[r2SCAN+rVV10] initially bare GaN(10-10), after replacing 2 N by 3 O at 2.0 places per nm², 0.99 nm² cell: highest occupied level of the slab's upper half (relative to vacuum) = -6.69 eV, lowest unoccupied level of the slab's upper half (relative to vacuum) = -4.85 eV
[HSE06//r2SCAN+rVV10] diamond(100)-(2×1), with one H on each dimer atom, after replacing 1.0 H per nm² by Br, 1.01 nm² cell (remark: r2SCAN+rVV10 missed its lab check on level shifts): highest occupied level of the slab's upper half (relative to vacuum) = -5.34 eV, lowest unoccupied level of the slab's upper half (relative to vacuum) = -0.80 eV
[r2SCAN+rVV10] Ge(110), with one H on each top Ge atom, 1.36 nm² cell: highest occupied level of the slab's upper half (relative to vacuum) = -4.43 eV, lowest unoccupied level of the slab's upper half (relative to vacuum) = -3.41 eV
[r2SCAN+rVV10] Si(100)-(2×1), with one Br on each dimer atom, after replacing 0.8 Br per nm² by F, 1.18 nm² cell (remark: this method missed its lab check on level shifts): highest occupied level of the slab's upper half (relative to vacuum) = -6.00 eV, lowest unoccupied level of the slab's upper half (relative to vacuum) = -4.74 eV